DFT results

Cl adsorbed on clean Ta(110), coverage 19.6 nm⁻² (simulation cell with a 0.92 nm² cross-section parallel to the surface) was studied in r²SCAN+rVV10 (remark: a rebuilt layer, which a real surface needn't reach; from a provisional projection), where its mean Cl-Ta ICOHP (added Cl bonded to 1 Ta) equals -5.75 eV and its mean Cl-Ta bond order ICOBI (added Cl bonded to 1 Ta) equals 1.05.